crystal; space group; system; functional; remark; result
stannite-type Cu2ZnSnSe4; -; +2% biaxial strain in the (110) plane; DFT-LDA; -; lowest optical phonon at the zone centre (negative if imaginary) 61.27 cm⁻¹
tetragonal intermetallic MgZr2Rh; P4mm, tetragonal; at 4.5 GPa; DFT (r2SCAN); -; lowest optical phonon at the zone centre (negative if imaginary) 133.3 cm⁻¹
cubic intermetallic Pd7Cd; Fm-3m, cubic; -1.2% uniaxial strain along [110]; MACE-MPA-0 (machine-learned potential); -; lowest optical phonon at the zone centre (negative if imaginary) 85.93 cm⁻¹
monoclinic Al2 K2 Se3 Te1; C2, monoclinic; -; SevenNet-0+D3(BJ) (machine-learned potential); -; lowest optical phonon at the zone centre (negative if imaginary) 35.10 cm⁻¹
cubic barium aluminum vanadium oxide (Ba2AlVO6); Fm-3m, cubic; -; DFT (r2SCAN); -; lowest optical phonon at the zone centre (negative if imaginary) 149.2 cm⁻¹
orthorhombic rubidium palladium telluride (Rb2PdTe2); Immm, orthorhombic; -; DFT (PBEsol); -; "lowest optical phonon at the zone centre (negative if imaginary) 42.96 cm⁻¹; mean lattice thermal conductivity at 300 K 1.299 W/(m K); mean lattice thermal conductivity at 300 K with a single isotope of each element 1.308 W/(m K)"
cubic intermetallic Ca4Co; Pm-3m, cubic; -; DFT (PBEsol); -; lowest optical phonon at the zone centre (negative if imaginary) 67.71 cm⁻¹
Mg5CdZn4Sn2; I4/mmm; -; DFT (r2SCAN); -; lowest optical phonon at the zone centre (negative if imaginary) 26.69 cm⁻¹
tetragonal intermetallic MnFe2Pd3; P4/mmm, tetragonal; -; DFT (r2SCAN); not the ground state; lowest optical phonon at the zone centre (negative if imaginary) 79.96 cm⁻¹
Hg5Se4Te; R3m; +2.4% uniaxial strain along [0001]; DFT (r2SCAN); -; lowest optical phonon at the zone centre (negative if imaginary) 15.89 cm⁻¹
cubic C3 Ge1 Si4; P-43m, cubic; -; optB88-vdW; -; lowest optical phonon at the zone centre (negative if imaginary) 218.3 cm⁻¹
SnGe4Si; P3m1; -; DFT (PBEsol); -; "lowest optical phonon at the zone centre (negative if imaginary) 45.30 cm⁻¹; mean lattice thermal conductivity at 300 K 22.61 W/(m K); lattice thermal conductivity across the c axis at 300 K 24.86 W/(m K); lattice thermal conductivity along the c axis at 300 K 18.12 W/(m K); mean lattice thermal conductivity at 300 K with a single isotope of each element 24.96 W/(m K)"
rhombohedral Br2 Pb2 Te1; R-3m, rhombohedral; -; vdW-DF3-opt2; -; lowest optical phonon at the zone centre (negative if imaginary) 41.55 cm⁻¹
rhombohedral cesium sodium yttrium chloride (CsNa2YCl6); R3, rhombohedral; -; r2SCAN+D3(BJ)-ATM; -; "lowest optical phonon at the zone centre (negative if imaginary) 40.39 cm⁻¹; mean electronic relative permittivity 2.574; long-wavelength refractive index (mean over directions) 1.604; birefringence (extraordinary less ordinary index) -0.007"
cubic intermetallic Nb3Rh; Pm-3n, cubic; +1% biaxial strain in the (111) plane; DFT (PBEsol); -; lowest optical phonon at the zone centre (negative if imaginary) 104.1 cm⁻¹
CoAgSn4; P4/mmm; -; DFT (r2SCAN); -; lowest optical phonon at the zone centre (negative if imaginary) 55.22 cm⁻¹
BaLaIr2Ge2; P4mm; -; DFT (PBEsol); -; "lowest optical phonon at the zone centre (negative if imaginary) 87.96 cm⁻¹; resistivity from phonons at 300 K (in the basal plane) 68.77 μΩ cm; resistivity from phonons at 300 K (along c) 63.45 μΩ cm; electron-phonon coupling constant λ 0.304; electrons' mean free path at 300 K 5.649 nm"
Nb; Fddd; +1.5% biaxial strain in the (010) plane; hybrid DFT (HSE06); -; lowest optical phonon at the zone centre (negative if imaginary) 52.44 cm⁻¹
Cu2ZnGeSeSTe2; Cm; on the lattice of Cu2ZnSiSeSTe2; DFT (r2SCAN); -; lowest optical phonon at the zone centre (negative if imaginary) 54.55 cm⁻¹
TiSe; P-6m2; on the lattice of TiS; CHGNet 0.3.0 (machine-learned potential); -; lowest optical phonon at the zone centre (negative if imaginary) 317.5 cm⁻¹
LaBrClI; Pm; +2.25% shear strain between [100] and [010]; DFT (PBEsol); -; lowest optical phonon at the zone centre (negative if imaginary) 62.47 cm⁻¹
GaAl4SbAs4; Imm2; at 6 GPa; PET-OMAD-S (machine-learned potential); -; lowest optical phonon at the zone centre (negative if imaginary) 49.55 cm⁻¹
cubic rubidium sodium calcium fluoride (Rb2NaCaF6); Fm-3m, cubic; at 9 GPa; DFT (r2SCAN); -; lowest optical phonon at the zone centre (negative if imaginary) -45.13 cm⁻¹
CdZn4Se4Te; R3m; -; Stillinger-Weber (force field); -; lowest optical phonon at the zone centre (negative if imaginary) 36.94 cm⁻¹